Within rev-vdW-DF2 with HSE06 band edges, Er on B's site in cubic BAs (F-43m) (with the pure elements as reservoirs) (remark: not converged with the cell's size; the guest's 4f shell is frozen; not checked against measurements) is found to have a midgap formation energy of 3.80 eV and a defect charge state q (EF at midgap) of 0.00 e.
Within r2SCAN with HSE06 band edges, interstitial tungsten in ordered Mg0.125Zn0.875Se (#216) (an ordered alloy, with the pure elements as reservoirs) (remark: a lower state may be missing; not checked against measurements) is found to have a midgap formation energy of 5.13 eV and a defect charge state q (EF at midgap) of 2 e.
Within r2SCAN with HSE06 band edges, zinc-site iridium in ordered ZnSe0.25S0.75 (#215) (an ordered alloy, with the pure elements as reservoirs) (remark: not checked against measurements) is found to have a midgap formation energy of 3.62 eV and a defect charge state q (EF at midgap) of 0.00 e.
Within r2SCAN+rVV10 with HSE06 band edges, arsenic-site calcium in α-diarsenic tritelluride (#12) (on the 4i site with 3 Te neighbours at a mean 2.67 Å, with the pure elements as reservoirs) (remark: not checked against measurements) is found to have a midgap formation energy of -3.05 eV and a defect charge state q (EF at midgap) of -1 e.
Aluminum-site platinum in ordered Ga0.75Al0.25P (#215) (an ordered alloy, with the pure elements as reservoirs) was studied in DFT-HSE06 (remark: a lower state may be missing; a hybrid suits this metal reservoir poorly; not checked against measurements), where its midgap formation energy equals 2.18 eV, its defect charge state q (EF at midgap) equals -1 e, its defect formation energy ΔHD,q (q = 0, EF = EV) equals 2.41 eV and its defect formation energy ΔHD,q (q = -1, EF = EV) equals 3.32 eV.
Within r2SCAN with HSE06 band edges, lead-site palladium in ordered PbZr0.5Ti0.5O3 (#160) (on the 3a site with 9 O neighbours at a mean 2.77 Å, with the pure elements as reservoirs) (remark: a lower state may be missing; not checked against measurements) is found to have a midgap formation energy of 2.38 eV and a defect charge state q (EF at midgap) of 0.00 e.
Within DFT-HSE06, hafnium-site rhenium in ordered Hf0.5Zr0.5O2 (#4) (an ordered alloy, with the pure elements as reservoirs) (remark: a hybrid suits this metal reservoir poorly; not checked against measurements) is found to have a midgap formation energy of 7.62 eV, a defect charge state q (EF at midgap) of 1 e, a defect formation energy ΔHD,q (q = +3, EF = EV) of 1.22 eV, a defect formation energy ΔHD,q (q = +2, EF = EV) of 2.83 eV, a defect formation energy ΔHD,q (q = +1, EF = EV) of 4.75 eV and a defect formation energy ΔHD,q (q = 0, EF = EV) of 7.74 eV.
Within r2SCAN+rVV10 with HSE06 band edges, interstitial lithium in stibnite diantimony trisulfide (#62) (with the pure elements as reservoirs) (remark: a lower state may be missing; not checked against measurements) is found to have a midgap formation energy of -1.81 eV and a defect charge state q (EF at midgap) of 1 e.
Within r2SCAN with HSE06 band edges, silicon-site magnesium in zircon (ZrSiO4) (with the pure elements as reservoirs) (remark: not converged with the cell's size; not checked against measurements) is found to have a midgap formation energy of 3.76 eV and a defect charge state q (EF at midgap) of -2 e.
Interstitial Zn in luzonite Ga3AlAs4 (P-43m) (an ordered alloy, with the pure elements as reservoirs) was studied in r2SCAN with HSE06 band edges (remark: a lower state may be missing; the guest may have taken a host atom's site; not checked against measurements), where its midgap formation energy equals 2.32 eV and its defect charge state q (EF at midgap) equals 0.00 e.
Interstitial Ag in zinc-blende BP (F-43m) (with the pure elements as reservoirs) was studied in r2SCAN with HSE06 band edges (remark: a lower state may be missing; not checked against measurements), where its midgap formation energy equals 8.03 eV and its defect charge state q (EF at midgap) equals 1 e.
Within r2SCAN+rVV10 with HSE06 band edges, interstitial palladium in BiSbTe3 (#10) (an ordered alloy, with the pure elements as reservoirs) (remark: an unsure finite-size correction; a lower state may be missing; not checked against measurements) is found to have a midgap formation energy of 0.22 eV and a defect charge state q (EF at midgap) of 0.00 e.